DFT results

When hexagonal Zr2PbO3 (zirconium lead oxide) in P-6m2 is calculated with MACE-MPA-0 (machine-learned potential) (remark: doubtful: it relaxed to a cell whose proportions differ from the given one's by over 8%), the lowest optical phonon at the zone centre (negative if imaginary) is -85.96 cm⁻¹.
When tetragonal Li2La2Ti3O10 (lithium lanthanum titanium oxide) in I4/mmm (+1.5% (110) biaxial strain) is calculated with GGA-PBEsol, the calculated smallest direct gap is 2.139 eV. When unstrained Li2La2Ti3O10 (I4/mmm) is measured, the band gap is 3.64 eV (powder).
When trigonal MgCdZnTe3 (magnesium cadmium zinc telluride) in P3m1 (-0.5% (0001) biaxial strain) is calculated with HSE06@PBE, the calculated band gap is 1.69 eV.
When CsCl-type potassium bromide is calculated with GW (G0W0 from LDA), the calculated smallest direct gap is 6.605 eV. In experiments on KBr (Fm-3m), the band gap is 7.5 eV.
We ran GGA-PBEsol on a sheet of HfTiSe4 (on the lattice of HfZrSe4) and found that its lowest optical phonon at the zone centre (negative if imaginary) is -131.1 cm⁻¹.
We ran LDA on Pb4SSe2Te in Pm and found that its hole mass (harmonic mean over directions) is 0.184 m_e.
When rhombohedral ordered Si0.5Ge0.5 in R3m (+0.5% (11-20) biaxial strain) is calculated with GFN1-xTB (tight binding) (remark: doubtful: the gap is so narrow that the bands may be inverted), the electron effective mass is 0.31 electron masses.
When rhombohedral Li7NbO6 (lithium niobium oxide) in R3 (+2% (10-10) biaxial strain) is calculated with GGA-PBE (remark: doubtful), the electron effective mass is 2.62 electron masses.
We ran PBE0 on carobbiite (potassium fluoride) and found that its calculated band gap is 8.75 eV. In the lab, it shows a band gap of 11.0 eV (NaCl structure, approximate value).
We ran SCAN on monoclinic ordered Ge0.5SiSn0.5C in Cm (uniaxial strain ε = +0.5% along [010]) and found that its density of states within about 0.2 eV of the Fermi level is 0.043 states/eV per atom.
When YSc2N3 in P-3m1 is calculated with GGA-PBEsol, the volume is 12.2 Å³ per atom.
We ran r2SCAN0 on zinc blende gallium monoarsenide in F-43m (uniaxial strain ε = +0.8% along [110]) and found that its calculated smallest direct gap is 1.835 eV. When unstrained GaAs (cubic, F-43m) is measured, the band gap is 1.4 eV (298 K).
When cubic intermetallic Ta2MoOs in Fm-3m is calculated with GGA-PBE, the lattice constant a is 6.408 Å, the density is 16.36 g/cm³, the mean distance to the nearest neighbour is 2.775 Å, the shortest distance from Mo to its first shell of neighbours is 2.775 Å and the longest distance from Mo to its first shell of neighbours is 2.775 Å.
We ran optB88-vdW on hexagonal WReTe4 (tungsten rhenium telluride) in P-6m2 and found that its density of states within about 0.2 eV of the Fermi level is 0.445 states/eV per atom.
When pyrite-type magnesium ditelluride is calculated with r²SCAN, the hole mass (harmonic mean over directions) is 0.563 m_e.
We ran GGA-PBE on hcp elemental iron in P63/mmc (remark: doubtful) and found that its elastic constant C13 is 147.9 GPa, its elastic constant C33 is 599.6 GPa, its elastic constant C44 is 167.5 GPa, its Poisson's ratio (Hill average) is 0.240, its longitudinal speed of sound in a polycrystal is 7.650 km/s and its transverse speed of sound in a polycrystal is 4.473 km/s. Experiment gives Fe (Im-3m) a Poisson's ratio of 0.3 (polycrystalline average), a longitudinal speed of sound of 5.9 km/s (isotropic material) and a transverse speed of sound of 3240 m/s (298 K, Armco iron).